When a cluster of 6 zinc atoms on an octahedrally coordinated (1T) HfS2 monolayer (no reaction with the surface) is calculated with DFT (PBEsol) (remark: the same calculation in r2SCAN+rVV10 missed its lab check; a larger cell may hold a lower, longer shape), the energy of the heaped or upright form less the flat-lying form is 0.29 eV. When a 2-atom Pd cluster on α-cristobalite SiO2(101) at 4.9 F nm⁻² (no reaction with the surface) is calculated with rev-vdW-DF2 (remark: the same calculation in r2SCAN+rVV10 missed its lab check), the energy of the heaped or upright form less the flat-lying form is 0.34 eV. When a cluster of 6 rhenium atoms on adsorbate-free CoSi2(111) whose surface is a Si-Co-Si trilayer (no reaction with the surface) is calculated with r2SCAN+rVV10 (remark: this method missed its lab check; a much lower form counts as reacted only by a slightly stretched bond; rests on an intact structure that is metastable against reacting with the surface; the flat form isn't level), the energy of the heaped or upright form less the flat-lying form is 0.63 eV. We ran HSE06+D3(BJ)//r2SCAN+rVV10 on a 4-atom Pt cluster on β-Si3N4(10-10) with 4.5 NH2 and 4.5 NH per nm² (unreacted with the surface) (remark: the same calculation in r2SCAN+rVV10 missed its lab check; rests on an intact structure that is metastable against reacting with the surface; the flat form isn't level) and found that its energy of the heaped or upright form less the flat-lying form is 0.15 eV. We ran RPBE on an adsorbed bismuth cluster of 3 atoms on clean RuO2(110) (no reaction with the surface) (remark: the same calculation in r2SCAN+rVV10 missed its lab check; the slab's magnetism may be an artefact) and found that its energy of the heaped or upright form less the flat-lying form is 0.61 eV. When a 6-atom Pt cluster on hydroxylated monoclinic HfO2(-111), with 2.3 terminal OH and 2.3 bridging OH per nm² (unreacted with the surface) is calculated with rev-vdW-DF2 (remark: the same calculation in r2SCAN+rVV10 missed its lab check; rests on an intact structure that is metastable against reacting with the surface; the flat form isn't level), the energy of the heaped or upright form less the flat-lying form is -0.62 eV. When a 6-atom Nb cluster on TiN(111), with a full layer of O in the places of the next N (unreacted with the surface) is calculated with r2SCAN+rVV10 (remark: this method missed its lab check; a larger cell may hold a lower, longer shape; an idealized termination), the energy of the heaped or upright form less the flat-lying form is -1.38 eV. When a 6-atom Zn cluster on Rh(111) (unreacted with the surface) is calculated with DFT (PBEsol) (remark: the same calculation in r2SCAN+rVV10 missed its lab check; a larger cell may hold a lower, longer shape), the energy of the heaped or upright form less the flat-lying form is 0.97 eV. When cluster of 5 Ta atoms on Pt(111) (no reaction with the surface) is calculated with r2SCAN+rVV10 (remark: this method missed its lab check; rests on an intact structure that is metastable against reacting with the surface; the program warned about an electronic state), the energy of the heaped or upright form less the flat-lying form is 0.68 eV. When an adsorbed tin cluster of 4 atoms on clean GaAs(110) (no reaction with the surface) is calculated with rev-vdW-DF2 (remark: the same calculation in r2SCAN+rVV10 missed its lab check; the flat form isn't level), the energy of the heaped or upright form less the flat-lying form is 0.01 eV. We ran HSE06+D3(BJ)//r2SCAN+rVV10 on a 4-atom Mn cluster on CH3-terminated Si(111), with one CH3 per top-layer Si atom (no reaction with the surface) (remark: the same calculation in r2SCAN+rVV10 missed its lab check; another search's cluster is lower in this method; rests on an intact structure that is metastable against reacting with the surface; its magnetic state differs between methods) and found that its energy of the heaped or upright form less the flat-lying form is -0.75 eV. When an adsorbed palladium cluster of 4 atoms on clean TaC(100) (no reaction with the surface) is calculated with DFT (PBEsol) (remark: the same calculation in r2SCAN+rVV10 missed its lab check), the energy of the heaped or upright form less the flat-lying form is 0.70 eV. We ran DFT (PBEsol) on a 4-atom magnesium nucleus on clean θ-TaN(0001) (Ta-terminated) (no reaction with the surface) (remark: the same calculation in r2SCAN+rVV10 missed its lab check; the heaped form may be barely stable, or a saddle) and found that its energy of the heaped or upright form less the flat-lying form is 1.60 eV. When a 6-atom Pd cluster on bare RuAl(110) (unreacted with the surface) is calculated with RPBE (remark: the same calculation in r2SCAN+rVV10 missed its lab check), the energy of the heaped or upright form less the flat-lying form is 1.18 eV. When In_3 on W(110)-(2×1)-O (0.5 ML, threefold hollow sites) (no reaction with the surface) is calculated with r2SCAN+rVV10 (remark: this method missed its lab check), the energy of the heaped or upright form less the flat-lying form is 0.87 eV. When Pd_3 cluster supported on a MoSe2 monolayer (no reaction with the surface) is calculated with DFT (PBEsol) (remark: the same calculation in r2SCAN+rVV10 missed its lab check), the energy of the heaped or upright form less the flat-lying form is 1.68 eV. When a 5-atom Re cluster on monolayer 1T-PtSe2 (unreacted with the surface) is calculated with DFT (PBEsol) (remark: the same calculation in r2SCAN+rVV10 missed its lab check; rests on an intact structure that is metastable against reacting with the surface; the flat form isn't level), the energy of the heaped or upright form less the flat-lying form is -1.99 eV. When an adsorbed bismuth cluster of 6 atoms on clean InP(110) (no reaction with the surface) is calculated with rev-vdW-DF2 (remark: the same calculation in r2SCAN+rVV10 missed its lab check; the flat form isn't level), the energy of the heaped or upright form less the flat-lying form is -0.29 eV. When a 4-atom Zn cluster on monolayer WS2 (unreacted with the surface) is calculated with rev-vdW-DF2 (remark: the same calculation in r2SCAN+rVV10 missed its lab check), the energy of the heaped or upright form less the flat-lying form is -0.10 eV.